Simulation summary

| crystal | symmetry | system | method | remark | net magnetic moment μ [μB/atom] |
|---|---|---|---|---|---|
| NiC2N2SeS | Cm | - | PBEsol+SOC | - | 0.29 |
| (100)-oriented monoclinic Ni$_2$Co$_3$Fe surface | C2/m | 10.4 Å thick layer | HSE06 | doubtful: the run may have ended in a false, metastable or unconverged electronic or spin state | 1.72 |
| NiCuO$_2$ | - | (100) film, roughly 7 angstroms thick, using the ordered phase's crystallographic axes | HSE06 | doubtful | 0.25 |
| (001)-oriented orthorhombic NiCoFe surface | Pnma | 11.2 Å thick layer | HSE06 | - | 1.91 |
| SmTl3 | Pm-3m | (111) surface, 5.5 Å film | r²SCAN | - | 1.55 |
| tetragonal Co$_2$SrPAs | I4mm | - | PBEsol | - | 0.11 |
| Ta$_2$S$_3$ | - | (110) film, roughly 11 Å in thickness, outermost Ta sites occupied by Mo | HSE06 | - | 0.05 |
| orthorhombic MnSbS$_2$Cl | Pnma | - | r²SCAN | not the ground state | 1.00 |
| (010)-oriented monoclinic CoMo$_2$W$_2$ surface | Cm | 6.3 Å thick layer | r²SCAN | - | 0.32 |
| rhombohedral Os$_2$Ba$_6$N$_6$O | R-3 | - | HISS | doubtful: the cell isn't fully relaxed | 0.13 |
| (10-10)-oriented hexagonal SnFe$_3$Hf$_2$ surface | P6$_3$/mmc | 8.8 Å thick layer | PBEsol | - | 0.74 |
| (110)-oriented cubic TiNaCs$_2$F$_6$ surface | Fm-3m | 9.3 Å thick layer | r²SCAN | - | 0.10 |
| tetragonal Ni$_2$DyP$_2$ | I4/mmm | - | rev-vdW-DF2+U+SOC | - | 0.98 |
| (11-20)-oriented trigonal Ni$_3$CoFe$_2$ surface | P-3m1 | 6.2 Å thick layer | HSEsol | doubtful: the cells may be in different spin or electronic states, so their differences needn't come from the stated change | 1.77 |
| (010)-oriented orthorhombic NiPt$_3$Co$_4$ surface | Immm | 7.5 Å thick layer | r²SCAN | - | 1.27 |
| Cs2CuMnCl6 | I4/mmm | (100) surface, 3.6 Å film | r2SCAN+rVV10 | - | 0.40 |